* monoclinic ordered NiSi₀.₂₅Ge₀.₇₅ in Pm, #6, +0.8% biaxial strain in the (010) plane: DFT-PBE calculated band gap E_g 0.0 eV